Calculated properties

formula & space group & functional & real permittivity ε′ at 633 nm & imaginary part of the dielectric function at 633 nm \\
\hline
RuIr$_6$Zn & P4/mmm & DFT-r2SCAN & -27 & 47 \\
Rh5Sn3 & Pbam & DFT-r2SCAN & -5.0 & 25 \\
Ce4PaO10 & I4/mmm & DFT-r2SCAN & 6.6 & 0.02 \\
PdBe$_{12}$ & I4/mmm & DFT-r2SCAN & 4.7 & 18 \\
In$_4$Sn$_3$Bi$_2$ & C2/m & r²SCAN+rVV10 & -30 & 25 \\
Ni$_3$Ge$_2$ & Pnma & DFT-r2SCAN & -5.4 & 15 \\
YAuSi & P-6m2 & DFT-r2SCAN & -6.7 & 12 \\
ordered CaPt$_2$Ge$_{0.5}$Si$_{1.5}$ & P$\bar{4}$m2 & DFT-r2SCAN & -12 & 13 \\
Sr$_2$PtZn$_7$ & P$\bar{4}$m2 & DFT-r2SCAN & -15 & 11 \\
MgCu$_4$Au & F$\bar{4}$3m & DFT-r2SCAN & -14 & 11 \\
NbPdAl & I4mm & DFT-r2SCAN & 2.9 & 24 \\
BaLaB12 & P4/mmm & DFT-r2SCAN & 6.3 & 0.83 \\